{"formula": "clean Mo(110)", "case": "bis(cyclopentadienyl)dihydridomolybdenum adsorbed on a full inhibitor layer of aniline (bound by aniline → C6H6N* + ½ H2; 2.6 per nm²), less one molecule per cell,, 1.54 nm² surface unit cell, gas-phase pressure of 10 Pa", "xc": "transition-state theory on r2SCAN+rVV10", "remark": "not checked against measurements; with estimated vibrations", "log₁₀ of the equilibrium fractional surface coverage of the undissociated molecule at 250 °C, reactions excluded": 0.0}
{"formula": "clean Co(0001)", "case": "ordered monolayer of the phosphonic acid C11H23O3P (R-PO(OH)2 → RPO3H* + ½ H2, R = undec-10-enyl), 1-molecule cell, 3.81 molecules/nm²", "xc": "rev-vdW-DF2", "remark": "not checked against measurements; uncertain by about 0.2 μB", "Δμ_spin of the ferromagnetic slab (coated − uncoated) [μB per molecule]": 0.0}
{"formula": "V_O near the m-HfO2(001)/a-SiO2 interface", "case": "0.2 Å into the monoclinic HfO2 from interface 1, at a site bonded to 2 Hf + 1 Si", "xc": "DFT-HSE06", "remark": "one site in one model; this method missed its lab check", "isotropic 29Si hyperfine splitting constant of the atom bearing the most spin density, in the +1 charge state [MHz]": -966.5}
{"formula": "beta-Si3N4", "case": "vacancy–oxygen complex (V_N–O_N), charge 0, C1 but nearly Cs symmetry, atom: the defect's O, with 2 Si as neighbours", "xc": "RPBE at r2SCAN's lattice", "highest local vibrational mode (LVM) frequency with only this atom allowed to move [1/cm]": 796}
{"formula": "Br2 adsorbed on bare anatase TiO2(101)", "case": "coverage 0.86 per nm², intact", "xc": "HSE06-D3//r2SCAN+rVV10", "remark": "not checked against measurements", "adsorption energy (negative if bound) [eV]": -0.60}
{"formula": "V (single atom) / free-standing pristine 1L 1H-WS2", "case": "adsorption configuration, supercell of 81 atoms excluding the adatom", "xc": "r2SCAN+rVV10", "HOMO energy relative to the vacuum level on the atom's side [eV]": -4.29, "LUMO energy relative to the vacuum level on the atom's side [eV]": -3.60}
{"formula": "low-density a-InGaZnO4 model with ρ = 5.53 g·cm⁻³", "case": "O atom (bonded to 3 In; 3.74 Å from the defect) at interstitial H (charge -1; as a hydroxyl; nearest metals Zn at 2.3 Å, In at 2.5 Å, In at 2.6 Å, In at 3.0 Å and Ga at 3.5 Å)", "xc": "DFT-r2SCAN", "remark": "not checked against measurements; a learned potential made the glass; metals trap two of the electrons, and in HSE06 such forms are almost never as stable as charge +1; includes a lasting rearrangement of the glass; without the cell's charged background, about 0.2 eV higher per unit of positive charge; with the core hole its sign may differ", "initial-state O 1s core-level binding energy shift relative to the O average in the defect-free film [eV]": -0.87, "defect-induced initial-state shift in the O 1s binding energy of the same atom [eV]": -0.35}
{"formula": "wurtzite AlN with Ca on 16.7% of the cation sites and Ti on 16.7% of the cation sites", "case": "(0001) film at -1% biaxial strain, one quasi-random Al32Ca8Ti8N48 cell", "xc": "r2SCAN+rVV10", "mean Z*⊥(N), perpendicular to c [e]": -2.71, "average Born effective charge of N along the c axis [e]": -2.82}
{"formula": "gas-phase reaction GaH2Me → GaH + CH4", "xc": "transition-state theory on r2SCAN-D4//PBE0-D3(BJ)", "remark": "not checked against measurements", "log10 of the high-pressure-limit rate constant in s⁻¹ at 200 °C": -13.4, "log10 of the high-pressure-limit rate constant in s⁻¹ at 300 °C": -8.6, "log10 of the high-pressure-limit rate constant in s⁻¹ at 400 °C": -5.1}
{"formula": "Nd-doped monoclinic ZrO2 (P21/c) with Nd on 12.5% of cation sites and charge-compensating vacancies on 3.12% of O sites", "case": "0 GPa, Zr28Nd4O62 quasirandom supercell, single configuration", "xc": "DFT (LDA)", "remark": "not checked against measurements", "direction-averaged optical permittivity": 5.16}
{"formula": "diffusion of the Co self-interstitial along the coincidence interface of B20 CoSi(001) with Ti-terminated TiN(111)", "case": "matched at 6:15 surface cells, rotated by 0°, TiN strained by 1.5% and -2.4%", "xc": "RPBE", "remark": "the same calculation in r2SCAN missed its lab check; an idealized interface; the defect's lowest form includes an antisite, and might come apart; not relaxed in its magnetic state; the interface was relaxed in a higher electronic state", "energy barrier to migration along [100] [eV]": 1.63, "energy barrier to migration along [010] [eV]": 1.63, "excess migration barrier over bulk for the easiest direction [eV]": 0.41, "migration barrier in the easiest direction minus the bulk's, plus the segregation energy [eV]": -2.57}
{"formula": "Cp/CoAl(110) (Al/Co-terminated)", "case": "lateral cell area: 1.6 nm²", "xc": "r2SCAN+rVV10//rev-vdW-DF2", "remark": "not checked against measurements; lies above a mixture of thinner and denser layers in rev-vdW-DF2; the slab's lower magnetic state isn't used", "mean formation energy per adsorbate at 3.8 per nm², against CH4(g) and H2(g) [eV]": 5.53}
{"formula": "polar orthorhombic (Pca21) Hf0.5Zr0.5O2 with Mg on 3.12% of the cation sites and compensating vacancies on 1.56% of the O sites", "case": "(001) film at 0% biaxial strain, one quasi-random Zr16Hf15MgO63 cell", "xc": "r2SCAN+rVV10", "average volume per cation [Å3]": 33.50, "mean polar off-site displacement of the anion sublattice from fluorite [angstrom]": 0.273, "average in-plane stress (positive = tensile, negative = compressive) [GPa]": 0.0}
{"formula": "loss of one CH3CH(CH2)CH3 ligand from Al(CH3CH(CH2)CH3)3Br* to form Al(CH3CH(CH2)CH3)2Br* + CH3CH(CH2)CH3* on the Al-terminated Al3Ta(110) facet", "xc": "harmonic transition-state theory on r2SCAN+rVV10//rev-vdW-DF2", "remark": "the same calculation in rev-vdW-DF2 missed its lab check on barriers; only an estimate, as no saddle converged", "log₁₀ of the forward rate constant kf (s⁻¹) at 200 °C": 6.7, "log₁₀ of the forward rate constant kf (s⁻¹) at 300 °C": 7.7, "log₁₀ of the forward rate constant kf (s⁻¹) at 400 °C": 8.4, "common logarithm of the rate constant of the back reaction in s⁻¹ per site, at 300 °C and unit coverages": 2.7}
{"formula": "corundum (Al2O3)", "case": "silicon–carbon complex (Si_Al–C_O), charge -3, C1 symmetry, local vibrational mode: the highest of 2, shared by the defect's C and Si", "xc": "DFT-r2SCAN", "fractional contribution of the defect's carbon atom to the kinetic energy of the mode": 0.76, "fractional contribution of the defect's silicon atom to the kinetic energy of the mode": 0.18, "tilt of the defect C atom's oscillation direction away from the c-axis [deg]": 64}
{"formula": "dissociative electron attachment to gas-phase SnFCl2 yielding SnFCl⁻ + Cl", "xc": "CCSD(T)//ωB97X-D3(BJ)", "remark": "not checked against measurements", "thermochemical threshold at 0 K [eV]": 0.31}
{"formula": "low quartz (SiO2)", "case": "magnesium–boron complex (Mg_Si–B_Si), charge 0, spin 1/2, about C1 symmetry, nucleus: Si with 4 O at 1.56 to 1.64 Å, 4.0 Å from the atom with the most spin", "xc": "DFT-HSE06", "remark": "the isotropic part lacks core polarization", "²⁹Si principal hyperfine coupling constant (smallest in magnitude) [MHz]": 0.03, "middle principal silicon-29 HFC value by magnitude [MHz]": 0.12, "²⁹Si HF tensor principal value Aii (largest in magnitude) [MHz]": -0.66}
{"formula": "B-Ta2O5", "sg": "#15", "case": "substitutional silicon on the oxygen site (Si_O), Wyckoff position 4e, coordinated by 2 Ta at 1.91 Å on average", "xc": "r2SCAN with HSE06 band edges", "remark": "a lower state may be missing; a further charge may be stable", "q_max (stable charge states) [e]": 6}
{"formula": "monoclinic ZrO2", "sg": "P21/c", "case": "Ge on Zr's site", "xc": "DFT-r2SCAN", "nearest-neighbour distance dNN of Ge (neighbour: O), charge +2 [angstrom]": 1.85, "germanium displacement from the lattice site in the +2 charge state [angstrom]": 0.44, "nearest-neighbour distance dNN of Ge (neighbour: O), charge 0 [angstrom]": 1.87, "germanium displacement from the lattice site in the 0 charge state [angstrom]": 0.22, "nearest-neighbour distance dNN of Ge (neighbour: O), charge -2 [angstrom]": 1.93, "germanium displacement from the lattice site in the -2 charge state [angstrom]": 0.28}
{"formula": "gas-phase reaction MoOI2 → MoOI + I", "xc": "optB88-vdW//PBE0-D3(BJ)", "remark": "not checked against measurements", "molar reaction enthalpy at 298 K [kJ mol⁻¹]": 311.2}
{"formula": "clean W(110)", "case": "C atom (bonded to 3 H and C; one of 2 alike) of intact adsorbed iPrOH, adsorbate coverage of 0.88 per nm²", "xc": "PBEsol ΔSCF on r2SCAN+rVV10 geometries", "remark": "its lab check passed, but had no case like this; the hole is probably overscreened in this small cell", "C 1s binding energy (referenced to the Fermi level, calibrated to one measured line) [eV]": 285.34}
{"formula": "low-temperature covellite (CuS)", "case": "crystal structure from r²SCAN, cell edges a, b, c in order of increasing length", "xc": "DFT-r2SCAN", "ballistic conductance per unit area across the (001) plane [×10¹⁵ S/m²]": 0.141, "ballistic conductance per unit area across the (100) plane [×10¹⁵ S/m²]": 0.427, "ballistic conductance per unit area across the (010) plane [×10¹⁵ S/m²]": 0.419, "ballistic conductance per unit area across the (110) plane [×10¹⁵ S/m²]": 0.419, "ballistic conductance per unit area across the (101) plane [×10¹⁵ S/m²]": 0.417, "ballistic conductance per unit area across the (011) plane [×10¹⁵ S/m²]": 0.392}
{"formula": "an isolated pair of neutral Tl and Pb atoms", "case": "lowest electronic state found, head-on collision, by centre-of-mass energy", "xc": "scalar-relativistic CCSD(T)", "remark": "not checked against measurements; lacks spin-orbit coupling, which matters here", "distance of closest approach r0 at E = 1 eV [angstrom]": 2.232, "distance of closest approach r0 at E = 3 eV [angstrom]": 2.095, "distance of closest approach r0 at E = 10 eV [angstrom]": 1.863, "distance of closest approach r0 at E = 30 eV [angstrom]": 1.618, "distance of closest approach r0 at E = 100 eV [angstrom]": 1.339}
{"formula": "SiMe4 adsorbed on Si0.5Ge0.5(100)-(2×1), with one Cl on each dimer atom", "case": "0.82 intact molecules per nm²", "xc": "r2SCAN+rVV10", "remark": "one random arrangement of the alloy", "minimum nonbonded H(ads)···Cl(surf) distance [angstrom]": 2.92}